We ran GGA-PBEsol on monoclinic SrCaSc₂P₂O₂ (space group Pm) (remark: doubtful: the cell and its end members may not have kept one structure) and found that its ΔH_mix relative to SrScPO (Pmc21) and CaScPO (Pmc21) is 31.57 meV/atom.